DFT results

crystal & space group & system & method & remark & result \\
\hline
La4Ni3Sb8 & Fmm2 & neutral Ni vacancy (site 1 of 2), 30-atom cell & r²SCAN & - & mean density of states in a window of roughly ±0.4 eV centred on E$_{F}$ 0.556 states/eV per atom \\
MgHfZn$_{2}$ & Fm$\bar{3}$m & Cd$_{Mg}$, site fraction 1/8 & MS0 & doubtful: it includes the strain energy of another functional's geometry & energy of substitution 0.43 eV \\